Within r²SCAN, Sc3InAl4N8 (space group Pm) is found to have a lattice constant a of 7.754 Å, a unit-cell edge length b of 3.296 Å, a c-axis lattice parameter of 7.794 Å and a β angle of the conventional unit cell of 96.65 deg.

A neutral S vacancy (site 2 of 3) in Mo3S3Se2Te (space group P1) (36-atom cell) was studied in r2SCAN+rVV10, where its computed width of the largest electronic gap close to E_F equals 0.519 eV and its computed energy separation between the highest filled and lowest empty states equals 0.519 eV.

Within HSE06, ScTiIrNi(110) surface (space group F-43m) (8.8 Å film) is found to have a workfunction of 3.81 eV.

A sheet of InTe (space group R-3m) (1 layer) was studied in vdW-DF2, where its direction-averaged hole mass m_h (harmonic mean) equals 2.157 m₀.

Within r²SCAN, Cu2InAlS4(100) surface (space group I-42m) (10.8 Å film) is found to have an electron affinity (EA) of 4.07 eV.

A Cu atom occupying a Nb lattice site in Ba3SrNb2O9 (space group P-3m1) (1 in 4) was studied in HSE06, where its computed width of the largest electronic gap close to E_F equals 2.998 eV and its computed energy separation between the highest filled and lowest empty states equals 1.519 eV.

A neutral P vacancy (site 2 of 4) in MnCoP6 (space group C2/m) (32-atom cell) was studied in LDA, where its density of states within about 0.4 eV of the Fermi energy equals 0.461 states/eV per atom, its spin polarisation of the electronic states near the Fermi level equals -54.14 %, its net spin magnetization integrated over the cell equals 6.742 Bohr magnetons and its largest atomic spin magnetic moment equals 2.270 Bohr magnetons.

Within HSE06, a neutral H interstitial defect in MgPt6Pd (space group Fm-3m) (32-atom cell) is found to have a density of states within about 0.4 eV of the Fermi energy of 0.698 states/eV per atom.

Within r²SCAN, NiCuZnAl (space group F-43m) is found to have a V/N of 12.1 Å³ per atom.

Within HISS, Mg4Au2In (space group R-3m) is found to have a computed energy band gap of 0.00 eV.

UNCl (space group P4/nmm) was studied in r²SCAN (remark: doubtful), where its density of states within about 0.4 eV of the Fermi energy equals 0.654 states/eV per atom and its spin polarisation of the electronic states near the Fermi level equals 99.91 %.

A Ge atom occupying an As lattice site in In2Ga2N3As (space group P3m1) (1 in 4) was studied in r²SCAN, where its density of states within about 0.4 eV of the Fermi energy equals 0.083 states/eV per atom.

YCoGa (space group P-62m) was studied in SOGGA (remark: doubtful: it includes the strain energy of another functional's geometry), where its ΔH_f equals -0.47 eV per atom.

Within optPBE-vdW, a neutral O interstitial defect in Sc2In2S (space group R-3m) (35-atom cell, from the pure elements) (remark: doubtful: it includes the strain energy of another functional's geometry) is found to have a defect formation energy of -3.92 eV.

HfAsP(100) surface (space group P4/nmm) (7.2 Å film) was studied in r2SCAN+SOC, where its workfunction equals 4.55 eV.

Within TM, the (100) surface of NiAgCu2 (space group I4/mmm) (7.5 Å film) is found to have a workfunction of 4.62 eV.